First-principles data

We ran ωB97M-V/SMD//B3LYP-D4 with 12 explicit outer waters on the conversion of [TaF3(OH)2(H2O)] to [TaF4(OH)(H2O)] in water with uptake of HF and release of H2O (remark: not checked against measurements, and ωB97M-V/SMD's mean absolute error on binding constants is 1.8 log units) and found that its log10 of the equilibrium constant at 25 °C is 4.7 and its standard Gibbs energy of reaction at 25 °C is -27.0 kJ/mol.

We ran transition-state theory on r2SCAN+rVV10 on the reaction Mo(C6H6)2 → Mo(C6H6)* + C6H6 at a full inhibitor layer of acetic acid (bound by AcOH + OH* → C2H3O2* + H2O; 5.4 per nm²), less one molecule per cell, on amorphous Al2O3 surface with an OH density of 7.2 nm⁻² (cell footprint 1.11 nm², gas pressure set to 10 Pa) (remark: not checked against measurements; a lower path may exist; an unconfirmed saddle; one patch of a glass that a learned potential made; the reference layer relaxed to a lower form; the slab has a lower form; with estimated vibrations) and found that its Arrhenius activation energy of the reaction from the adsorbed state (250 °C) is 1.70 eV, its log10 of the prefactor of the reaction from the adsorbed state in s⁻¹ (250 °C) is 11.7 and its log10 of the rate constant of the reaction from the adsorbed state in s⁻¹ (250 °C) is -4.7.

When the N_O defect in a-In-Ga-Zn-O with a cation ratio of In:Ga:Zn = 5:1:3 (charge 0, with N bonded to Zn at 2.09 Å, In at 2.11 Å, In at 2.23 Å, In at 2.61 Å) is calculated with r²SCAN (remark: a learned potential made the glass), the Bader charge of that N is -1.10 e.

We ran r2SCAN-D4/SMD//B3LYP-D4 with 12 explicit outer waters on the aqueous equilibrium [Sb(OH)4]⁻ + C2H2O4 ⇌ [Sb(C2O4)(OH)2]⁻ + 2 H2O (ligand, in any protonation state: oxalate) (remark: not checked against measurements, and ωB97M-V/SMD's mean absolute error on binding constants is 1.8 log units) and found that its log10 of the equilibrium constant at 25 °C is 14.5.

When electron attachment to an isolated W(OH)3 molecule with dissociation into neutral W(OH)2 and the OH⁻ anion is calculated with CCSD(T)//ωB97X-D3(BJ) (remark: not checked against measurements; a ground state's spin is unsure), the thermochemical threshold energy at 0 K is 2.42 eV.

When an O atom (neighbours Zn at 1.97 Å (which has 4 O), In at 2.10 Å (6 O), In at 2.16 Å (5 O), In at 2.31 Å (5 O)) in a-InGaZnO (In:Ga:Zn = 3:1:2) (no defects, quench #1, broadening = 1 eV, energy calibrated to expt. ZnO peak) is calculated with r2SCAN with half a core hole (remark: such values missed their lab check; a learned potential made the glass), the onset of the O K-edge absorption (where the cross-section reaches 0.25 Mb) is 531.56 eV, the centroid of the O K-edge absorption (over 528 to 548 eV) is 538.67 eV, the peak energy of the O K-edge absorption (1st of 2 peaks) is 533.3 eV and the peak energy of the O K-edge absorption (2nd of 2 peaks) is 539.8 eV.

When the etch step H(g) → H (on its neighbour Si), with the surface's Ge-Si parted (the first reaction of H• near the Ge-Si back bond of (*Si)2(*SiH)GeH) on Si0.5Ge0.5(100)-(2×1) with its dimer atoms each bearing one H (at a site where one Si atom starts bonded to Si at 2.35, Ge at 2.38, Ge at 2.40, Ge at 2.41 Å, 1.22 nm² cell) is calculated with r2SCAN+rVV10 (remark: not checked against measurements; one random arrangement of the alloy), the reaction energy (from the separated reactants to the product) is -1.19 eV.

We ran r2SCAN+rVV10 on the reaction N-H* + Hf(MeCp)2Me2 → N-Hf(MeCp)2Me* + CH4 (Hf(MeCp)2Me2 = dimethylbis(methylcyclopentadienyl)hafnium) at a full inhibitor layer of acetic acid (bound by AcOH + NH2* → C2H3O2* + NH3; 4.3 per nm²), less one molecule per cell, on amorphous Si3N4 with 4.3 NH2 and 4.3 NH per nm² (1.16 nm² cell) (remark: one patch of a glass that a learned potential made; the slab has a lower form) and found that its reacting H-C distance at the transition state is 1.22 Å, its reacting Hf-N distance at the transition state is 3.43 Å, its reacting N-H distance at the transition state is 1.61 Å and its reacting Hf-C distance at the transition state is 2.46 Å.

When the gas-phase electron-impact dissociative ionization SiCl2(SH) + e⁻ → SH⁺ + SiCl2 + 2e⁻ is calculated with CCSD(T)//ωB97X-D3(BJ) (remark: not checked against measurements), the thermochemical threshold energy at 0 K is 12.30 eV.

When substitutional Sn neighboring substitutional Se in Si-I (net charge +2 e) is calculated with r²SCAN (remark: such values missed their lab check; one k-point can split like atoms by about 0.3 eV; the frozen core may make Si's shifts 10 to 20% too large), the initial-state Si 2p binding-energy shift from the perfect crystal (one atom 3.1 Å from the defect's centre) is 1.48 eV, the initial-state Si 2p binding-energy shift from the perfect crystal (mean over 3 atoms 3.2 Å from the defect's centre, the lower in value of 2 sorts there) is 0.56 eV, the initial-state Si 2p binding-energy shift from the perfect crystal (mean over 2 atoms 3.2 Å from the defect's centre, the higher in value of 2 sorts there) is 1.47 eV, the initial-state Si 2p binding-energy shift from the perfect crystal (mean over 5 atoms 4.1 Å from the defect's centre) is 0.65 eV, the initial-state Si 2p binding-energy shift from the perfect crystal (mean over 3 atoms 4.9 Å from the defect's centre, the lower in value of 2 sorts there) is 0.47 eV and the initial-state Si 2p binding-energy shift from the perfect crystal (mean over 3 atoms 4.9 Å from the defect's centre, the higher in value of 2 sorts there) is 0.59 eV.

We ran HSE06 at r2SCAN's lattice on the O self-interstitial neighboring an Al atom occupying a Ga lattice site in InGaZnO4 in P2/m (Ga and Zn ordered in rows, charge +2, C1 symmetry, local vibrational mode: the 2nd highest of 5) (remark: its lab check passed, but had no case like this) and found that its harmonic wavenumber is 778 cm-1.

We ran rev-vdW-DF2//r2SCAN+rVV10 on the reaction [C6H5N]H* + MoO2Cl2 → [C6H5N]MoO2Cl* + HCl at a full inhibitor layer of aniline (bound by aniline → C6H6N* + ½ H2; 2.0 per nm²) on bare Co(0001) slab (1.47 nm² supercell) (remark: not checked against measurements; from a constrained structure, not a true saddle) and found that its transition-state energy (relative to the separated reactants) is -0.59 eV and its activation barrier (from the adsorbed state) is 0.76 eV.

We ran PBE0-D3(BJ)//ωB97X-D3(BJ) on the gas-phase silylation WF6 + SiHCl3 → W(SiCl3)F5 + HF (remark: not checked against measurements) and found that its reaction enthalpy at 298 K is 159.1 kJ/mol.

We ran r²SCAN on a freestanding (100) thin film (t = 2.9 nm) of CuAl2 in I4/mcm (29 atomic planes thick, aluminum outermost on each side, initially 1.09 Å from the aluminum plane beneath, conduction along [001] at 300 K) (remark: not checked against measurements) and found that its ballistic conductance per width (Fermi level shifted by -0.2 eV) is 32.8 G₀/nm, its ballistic conductance per width (Fermi level shifted by -0.1 eV) is 32.5 G₀/nm, its ballistic conductance per width (Fermi level shifted by +0.1 eV) is 31.6 G₀/nm and its ballistic conductance per width (Fermi level shifted by +0.2 eV) is 32.3 G₀/nm.

When the gas-phase dissociation In(allyl)Me⁻ → In(allyl) + CH3⁻ is calculated with ωB97M-V//ωB97X-D3(BJ) (remark: not checked against measurements; a structure keeps a stray imaginary mode), the dissociation energy at 0 K is 2.41 eV.

When a neutral C atom interacting with a neutral Cr atom in vacuum (for the lowest-energy unrestricted determinant found) is calculated with scalar-relativistic r2SCAN, the net number of unpaired spins (0.8 Å apart) is 4, the net number of unpaired spins (1 Å apart) is 2, the net number of unpaired spins (1.1 Å apart) is 2, the net number of unpaired spins (1.2 Å apart) is 2 and the net number of unpaired spins (1.3 Å apart) is 2.